| compound | space group | system | method | remark | result | expt. |
|---|---|---|---|---|---|---|
| MoW₂NbSe₈ | Pmm2, orthorhombic | - | LDA | doubtful: it includes the strain energy of another functional's geometry | formation energy -0.7 eV per atom | - |
| HfGeSi₂O₈ | Immm, orthorhombic | - | r²SCAN | - | density 6.438 g/cm³; mean distance to the nearest neighbour 1.824 Å; lattice constant a 5.755 Å; lattice constant b 6.150 Å; lattice constant c 6.345 Å; mean distance from the Ge site to its 6 nearest neighbours 1.918 Å | - |
| AlB₃P₄ | C2/m, monoclinic | - | rVV10 | - | mean distance from the P site to its first shell of neighbours 1.902 Å | - |
| sphalerite (zinc sulfide) | - | ε_biax = +2% in the (111) plane | WC | - | computed smallest direct gap 1.970 eV | unstrained ZnS (cubic, F-43m): band gap = 3.8 eV (single crystal) |
| Mn2FeCo | P4mm | +1.5% biaxial strain in the (110) plane | GGA-PBE | - | strain normal to the (110) plane -0.971 % | - |
| ordered Sn₀.₅Si₀.₅O₂ | C2, monoclinic | - | GGA-PBE | - | computed smallest direct gap 2.875 eV | - |
| beta-manganese monoboride | - | under biaxial strain of +4.5% in the (001) plane, other dimensions fixed | GGA-PBEsol | - | net magnetic moment 1.0 μB per atom | unstrained MnB (Pnma): saturation moment per atom = 0.96 μB |
| GeSnO₃ | Pm3̄m, cubic | - | GGA-PBEsol | - | computed smallest direct gap 2.364 eV | - |